DFT results

formula; space group; theory; remark; calculated smallest direct gap [eV]
GeZrN2; R-3m, no. 166; DFT (PBE); doubtful: the gap is so narrow that the bands may be crossed or inverted; 1.108